DFT (r2SCAN) predicts that V₃Nb₃O₁₃ (Cm, no. 8) has a heat of formation of -2.71 eV atom⁻¹.